the arsenic vacancy near the interface between Al₂O₃ and In-terminated InAs(001) (2.0 Å deep in InAs, from interface 1 at its cation-terminated top (001) face bordering Al₂O₃) was studied in TASK (remark: one site in one model; one charge is only metastable; a nearby site is lower; a lower state of another sort isn't counted; includes a wider rearrangement of the stack; the defect moves or rebonds away from this site; the same calculation in HSE06 missed its lab check), where its thermodynamic charge transition level ε(+2/+1) referenced to the InAs valence band maximum equals -0.10 eV, its thermodynamic charge transition level ε(+1/0) referenced to the InAs valence band maximum equals 1.06 eV and its thermodynamic charge transition level ε(+1/-1) referenced to the InAs valence band maximum equals 0.91 eV.

The reaction In(CH3)3(g) → In(CH3)2* + CH3* (dissociative adsorption) at the two atoms of one dimer (bare As and bare As) on GaAs (001) (clean, c(4x4) beta reconstruction) (dimer in the middle position of its block, in-plane cell area 1.28 nm²) was studied in r2SCAN+rVV10, where its zero-point energy correction to the activation energy from the adsorbed state equals 0.02 eV, its zero-point correction to ETS, with the separated reactants as the zero of energy equals 0.05 eV, its zero-point vibrational energy (ZPVE) correction to the adsorption energy of the reactant before it reacts equals 0.03 eV and its zero-point energy correction to the reaction energy from the separated reactants to the product equals 0.10 eV.

an isolated neutral Hf–Tl atom pair (state: lowest found, energy reference: free atoms) was studied in scalar-relativistic r2SCAN (remark: not checked against measurements), where its energy relative to the separated atoms at R = 0.45 Å equals 7706.7 eV, its energy relative to the separated atoms at R = 0.5 Å equals 5402.8 eV, its energy relative to the separated atoms at R = 0.6 Å equals 2755.8 eV, its energy relative to the separated atoms at R = 0.7 Å equals 1522.1 eV, its energy relative to the separated atoms at R = 0.8 Å equals 879.4 eV and its energy relative to the separated atoms at R = 0.9 Å equals 526.2 eV.

Within HSE06 on r2SCAN geometries, an O atom (bonded to 1 In, 1 Ga and 1 Zn; 2.62 Å from the defect) at interstitial H (charge -1; as H on metal; nearest metals In at 1.8 Å, Ga at 2.5 Å, Zn at 2.7 Å, In at 3.0 Å and Ga at 3.1 Å) in amorphous oxide with a metal composition of In:Ga:Zn = 3:2:1 (remark: such values missed their lab check; a learned potential made the glass; usually not the lowest form at this charge) is found to have an oxygen-17 quadrupolar coupling C_Q of 5.40 MHz.